{"formula": "NaCuCo2F8", "sg": "No. 65", "xc": "r2SCAN+U", "volume magnetization μ0M [T]": 0.39, "spin polarisation at the Fermi level [%]": -43}
{"formula": "TiNi4Rh", "sg": "No. 216", "xc": "r²SCAN", "volume magnetization μ0M [T]": 0.31, "spin polarisation at the Fermi level [%]": -52}
{"formula": "CaCr4O8", "sg": "No. 166", "xc": "r2SCAN+U", "volume magnetization μ0M [T]": 0.72, "spin polarisation at the Fermi level [%]": 100}
{"formula": "Tl4PaNp3O12", "sg": "R-3", "xc": "r2SCAN+U", "volume magnetization μ0M [T]": 0.21}
{"formula": "CdWF6", "sg": "No. 12", "xc": "r2SCAN+U+rVV10", "volume magnetization μ0M [T]": 0.21}
{"formula": "MgVTeO6", "sg": "No. 163", "xc": "r²SCAN", "volume magnetization μ0M [T]": 0.12}
{"formula": "ZnPtAsO6", "sg": "No. 163", "xc": "r²SCAN", "volume magnetization μ0M [T]": 0.12, "spin polarisation at the Fermi level [%]": -90}
{"formula": "Cs3Ba2CeO6", "sg": "No. 12", "xc": "r²SCAN", "volume magnetization μ0M [T]": 0.044, "spin polarisation at the Fermi level [%]": -100}